Calculated properties

## LuLaO2 (space group R-3m), neutral O vacancy, 28-atom cell
r²SCAN results
average outward breathing displacement of the defect's nearest neighbours: 0.044 Å
largest displacement of a host atom: 0.044 Å

## La3ScSn12 (space group P4/mmm), neutral La vacancy (site 1 of 2), 32-atom cell
r²SCAN results
average outward breathing displacement of the defect's nearest neighbours: -0.150 Å
largest displacement of a host atom: 0.226 Å